At the r²SCAN level, an O atom (bonded to 2 Ga and 1 Zn; 3.89 Å from the defect) at an O vacancy (charge 0; the missing O was bonded to 2 Ga and 2 Zn; nearest metals Ga at 1.4 Å, Zn at 1.6 Å, Zn at 2.3 Å, Ga at 2.4 Å and Zn at 3.5 Å) in amorphous InGaZnO4 (remark: not checked against measurements; a learned potential made the glass; with the core hole its sign may differ) shows an O 1s binding energy shift in the initial-state approximation, relative to the O mean in the pristine film of 0.42 eV and an initial-state O 1s core-level binding energy shift relative to the same atom in the defect-free structure of 0.05 eV.

According to r²SCAN, an O atom (bonded to 3 In and 1 Zn; 3.14 Å from the defect) at an O vacancy (charge 0; the missing O was bonded to 4 In; nearest metals In at 2.0 Å, In at 2.0 Å, In at 2.5 Å, In at 3.0 Å and Zn at 3.4 Å) in amorphous In-Ga-Zn oxide (In:Ga:Zn = 10:1:1) (remark: not checked against measurements; a learned potential made the glass; it may ionize in a larger cell; with the core hole its sign may differ) has an O 1s binding energy shift in the initial-state approximation, relative to the O mean in the pristine film of 0.47 eV and an initial-state O 1s core-level binding energy shift relative to the same atom in the defect-free structure of -0.06 eV.

According to r²SCAN, an O atom (bonded to 1 In and 2 Zn; 3.05 Å from the defect) at an O vacancy (charge 0; the missing O was bonded to 1 In, 1 Ga and 2 Zn; nearest metals Ga at 1.7 Å, Zn at 1.7 Å, In at 1.8 Å, Zn at 2.3 Å and In at 3.4 Å) in amorphous In-Ga-Zn oxide (In:Ga:Zn = 1:1:2) (remark: not checked against measurements; a learned potential made the glass; with the core hole its sign may differ) has an O 1s binding energy shift in the initial-state approximation, relative to the O mean in the pristine film of -0.12 eV and an initial-state O 1s core-level binding energy shift relative to the same atom in the defect-free structure of 0.05 eV.

At the r²SCAN level, an O atom (bonded to 3 Ga; 2.76 Å from the defect) at interstitial H (charge -1; as H on metal; nearest metals Ga at 1.6 Å, Ga at 2.5 Å, Ga at 2.8 Å, Ga at 3.0 Å and Ga at 3.3 Å) in Ga-Zn-O in the amorphous phase (Ga:Zn at. ratio 5:1) (remark: not checked against measurements; a learned potential made the glass; usually not the lowest form at this charge; without the cell's charged background, about 0.2 eV higher per unit of positive charge; with the core hole its sign may differ) shows an O 1s binding energy shift in the initial-state approximation, relative to the O mean in the pristine film of -0.32 eV and an initial-state O 1s core-level binding energy shift relative to the same atom in the defect-free structure of 0.15 eV.

According to r²SCAN, an O atom (bonded to 1 Ga and 3 Zn; to 1 Ga and 2 Zn without the defect; 3.94 Å from the defect) at an O vacancy (charge +2; the missing O was bonded to 4 Zn; nearest metals Zn at 2.1 Å, Zn at 2.4 Å, Zn at 2.5 Å, Zn at 2.9 Å and Ga at 3.0 Å) in Ga-Zn-O in the amorphous phase (Ga:Zn at. ratio 1:2) (remark: not checked against measurements; a learned potential made the glass; includes a lasting rearrangement of the glass; without the cell's charged background, about 0.2 eV higher per unit of positive charge; with the core hole its sign may differ) has an O 1s binding energy shift in the initial-state approximation, relative to the O mean in the pristine film of -0.08 eV and an initial-state O 1s core-level binding energy shift relative to the same atom in the defect-free structure of 0.35 eV.

At the r²SCAN level, an O atom (bonded to 4 In; 2.34 Å from the defect) at an O vacancy (charge +2; the missing O was bonded to 3 In and 1 Ga; nearest metals Ga at 1.6 Å, In at 2.1 Å, In at 2.5 Å, In at 2.8 Å and In at 3.3 Å) in amorphous indium gallium zinc oxide with an atomic ratio of In:Ga:Zn = 4:1:1 (remark: not checked against measurements; a learned potential made the glass; without the cell's charged background, about 0.2 eV higher per unit of positive charge; with the core hole its sign may differ) shows an O 1s binding energy shift in the initial-state approximation, relative to the O mean in the pristine film of 0.13 eV and an initial-state O 1s core-level binding energy shift relative to the same atom in the defect-free structure of -0.04 eV.

According to r²SCAN, an O atom (bonded to 1 In and 2 Ga; 3.13 Å from the defect) at interstitial H (charge -1; as H on metal; nearest metals Ga at 1.6 Å, Zn at 2.1 Å, Ga at 2.7 Å, Ga at 3.1 Å and Ga at 3.2 Å) in amorphous indium gallium zinc oxide with an atomic ratio of In:Ga:Zn = 1:2:1 (remark: not checked against measurements; a learned potential made the glass; usually not the lowest form at this charge; includes a lasting rearrangement of the glass; without the cell's charged background, about 0.2 eV higher per unit of positive charge; with the core hole its sign may differ) has an O 1s binding energy shift in the initial-state approximation, relative to the O mean in the pristine film of -0.44 eV and an initial-state O 1s core-level binding energy shift relative to the same atom in the defect-free structure of -0.23 eV.

According to r²SCAN, an O atom (bonded to 1 Ga and 2 Zn; 3.12 Å from the defect) at an O vacancy holding two H (charge +2; as one H on metal and a hydroxyl; the missing O was bonded to 4 Zn; nearest metals Zn at 2.1 Å, Zn at 2.2 Å, Zn at 2.3 Å, Zn at 2.8 Å and Zn at 3.7 Å) in Ga-Zn-O in the amorphous phase (Ga:Zn at. ratio 1:5) (remark: not checked against measurements; a learned potential made the glass; without the cell's charged background, about 0.2 eV higher per unit of positive charge; with the core hole its sign may differ) has an O 1s binding energy shift in the initial-state approximation, relative to the O mean in the pristine film of -0.31 eV and an initial-state O 1s core-level binding energy shift relative to the same atom in the defect-free structure of 0.19 eV.

At the r²SCAN level, an O atom (bonded to 5 In; to 4 In without the defect; 3.41 Å from the defect) at interstitial H (charge +1; as a hydroxyl; nearest metals In at 2.5 Å, In at 2.6 Å, In at 2.7 Å, In at 2.7 Å and In at 2.7 Å) in amorphous In2O3 (remark: not checked against measurements; a learned potential made the glass; without the cell's charged background, about 0.2 eV higher per unit of positive charge; with the core hole its sign may differ) shows an O 1s binding energy shift in the initial-state approximation, relative to the O mean in the pristine film of 0.28 eV and an initial-state O 1s core-level binding energy shift relative to the same atom in the defect-free structure of 0.13 eV.

According to r²SCAN, an O atom (bonded to 1 In and 2 Ga; 2.55 Å from the defect) at interstitial H (charge -1; as H on metal; nearest metals Ga at 1.8 Å, Zn at 1.9 Å, In at 2.0 Å, Ga at 3.3 Å and Zn at 3.7 Å) in amorphous In-Ga-Zn oxide (In:Ga:Zn = 2:2:1) (remark: not checked against measurements; a learned potential made the glass; usually not the lowest form at this charge; without the cell's charged background, about 0.2 eV higher per unit of positive charge; with the core hole its sign may differ) has an O 1s binding energy shift in the initial-state approximation, relative to the O mean in the pristine film of 0.11 eV and an initial-state O 1s core-level binding energy shift relative to the same atom in the defect-free structure of 0.03 eV.

According to r²SCAN, an O atom (bonded to 2 In and 2 Zn; 3.63 Å from the defect) at interstitial H (charge -1; as a hydroxyl; nearest metals Zn at 2.2 Å, Zn at 2.4 Å, Zn at 2.4 Å, Zn at 2.4 Å and Zn at 2.4 Å) in amorphous In-Zn oxide (In:Zn = 1:3) (remark: not checked against measurements; a learned potential made the glass; it may ionize in a larger cell; metals trap two of the electrons, and in HSE06 such forms are almost never as stable as charge +1; without the cell's charged background, about 0.2 eV higher per unit of positive charge; with the core hole its sign may differ) has an O 1s binding energy shift in the initial-state approximation, relative to the O mean in the pristine film of -0.23 eV and an initial-state O 1s core-level binding energy shift relative to the same atom in the defect-free structure of -0.02 eV.